Simulation summary

According to PBEsol, a neutral Sc vacancy in a sheet of Sc2CF2 (35-atom cell) has a maximum local spin moment of 0.143 μB.